compound	space group	case	functional	remark	result
InAlP2	P-4m2	Ce substituting for In	r²SCAN with HSE06 band edges	-	emission width at 300 K (electron capture at charge +1) 0.22 eV
YMn2Ge2 (001)	I4/mmm	outermost layer Y, subsurface Ge and 2 Mn and, on the other side, outermost layer Ge, subsurface 2 Mn	DFT-r2SCAN	-	mean surface energy 1.48 J/m²; mean tensile surface stress averaged over directions -0.1 N/m
Gd3CuSiS7	P63	(11-20) surface, ending in Gd (out of GdS) over Gd, S (out of GdS) and S, from the bulk band edges	DFT-HSE06	-	ionization energy 4.60 eV
α-LiNbWO6 (001)	-	outermost layer Li, subsurface 2 O, from the bulk band edges	DFT-r2SCAN	-	ionization energy 6.76 eV
Cu2CdSiTe2S2	Fmm2	Si vacancy	r²SCAN with HSE06 band edges	further charges may be stable	unpaired electrons (charge +2) 0.00; unpaired electrons (charge +1) 1; unpaired electrons (charge -2) 0.00
Bi6WO12	R-3	N substituting for O, 18f site at (0.04, 0.17, 0.88), most favorable growth conditions for the defect	r²SCAN+rVV10 with HSE06 band edges	-	formation energy with Fermi level in mid gap 2.37 eV
periclase (magnesium oxide)	-	complex formed by a Mg-site vacancy and a H interstitial defect	PBE0	-	binding energy (positive if they attract) (v_Mg(0) + H_i(+1) → v_Mg–H_i(+1)) 1.91 eV; binding energy (positive if they attract) (v_Mg(-1) + H_i(+1) → v_Mg–H_i(0)) 2.44 eV; binding energy (positive if they attract) (v_Mg(-2) + H_i(+1) → v_Mg–H_i(-1)) 2.78 eV; binding energy (positive if they attract) (v_Mg(-2) + H_i(-1) → v_Mg–H_i(-3)) -0.55 eV
Cu2AlBSe4	I-4	Eu substituting for Cu, Wyckoff position 2c at (0, 0.5, 0.25)	r²SCAN with HSE06 band edges	further charges may be stable	emission width at 300 K (hole capture at charge 0) 0.44 eV
Zr2CuZn3 (001)	Pmm2	outermost layer Zn, subsurface Zr and Zn	DFT-r2SCAN	-	work function 4.65 eV
β-sodium gallate	-	O-site vacancy, Wyckoff position 4a (0.04, 0.59, 0.36)	DFT-HSE06	further charges may be stable	transition level above valence band (+2/0) 2.23 eV; transition level below conduction band (+2/0) 2.43 eV
TaNbS4	Pm	-	r²SCAN+rVV10	-	nearest neighbours (Ta–S) 2.46 Å; nearest neighbours (Nb–S) 2.48 Å
Sr4Se3S	R-3m	Se on S's site, in the growth that favours it most	r²SCAN+rVV10 with HSE06 band edges	-	formation energy with Fermi level at valence band top (charge 0) -0.03 eV